First-principles data

hcp rhodium (0001) (#194) (13.2 Å film) was studied in PBE, where its N(E) within ~0.2 eV of E_F equals 1.969 states/eV per atom.

B33 ZrNi (001) (#63) (10.2 Å film) was studied in LDA, where its N(E) within ~0.2 eV of E_F equals 0.890 states/eV per atom.

Within PBE, NbW2Mo2 (100) (#12) (19.6 Å film) is found to have a N(E) within ~0.2 eV of E_F of 0.636 states/eV per atom.

Within PBEsol, ScTaGaAl (110) (#25) (9.4 Å film) is found to have a N(E) within ~0.2 eV of E_F of 0.778 states/eV per atom.